{"formula": "rhombohedral MgZnO2", "sg": "R-3m", "xc": "rigid-ion Morse (force field)", "energy relative to the C2/m ordering [meV per atom]": -0.610}